Computed values

compound  space group  method  remark  MgGeP$_{2}$–MgGeAs$_{2}$ mixing energy (I-42d endmembers as reference) [meV per atom]
MgGeAsP  I212121  HSE06  doubtful: it includes the strain energy of another functional's geometry  4.855